Crystal  Symmetry  System  Theory  Remark  Result
Bi3InTe6 (bismuth indium telluride)  R3m  -  r2SCAN+rVV10  -  volume 35.9 Å³/atom
Ta3SiN  Cmcm  -  DFT-r2SCAN  -  bulk modulus 266 GPa
ordered Bi2Te0.5S2.5(001) surface  C2/m  -  r2SCAN+rVV10  -  ionization energy 5.87 eV
Mg4CdSe5  P3m1  Cu on Mg's site  the study of a defect (r2SCAN+rVV10, against HSE06's band edges)  -  defect's formation energy in mid-gap, under the growth that favours it 0.47 eV
cinnabar (HgS)  P3221  -  a fit to the RPA's screening (on r2SCAN's bands)  -  inverse range of the screening 1.27 Å⁻¹
ordered SrZr0.75Ti0.25O3  P-1  -  r2SCAN+rVV10  -  density 5.39 g/cm³; energy above competing phases 15 meV/atom; cohesive energy 6.83 eV/atom
TmP  Fm-3m  -  DFT-r2SCAN  4f levels left out  calculated band gap 0.00 eV
Cu8Mn7SnO16  P-1  -  r2SCAN+U  -  shear modulus 43 GPa; Young's modulus 117 GPa
ordered Mg0.4Zn0.6  Cmce  -  DFT-r2SCAN  -  volume 17.5 Å³/atom
ordered Hf0.5Zr0.5(10-10) surface  P-6m2  -  DFT-r2SCAN  -  surface energy 1.94 J/m2
K4Hf5O12 (potassium hafnium oxide)  P-3m1  (20-23)-oriented surface  DFT-r2SCAN  -  surface energy 1.13 J/m2
Sc-Ir compound Sc3Ir  Pnma  -  DFT-r2SCAN  -  bulk modulus 85 GPa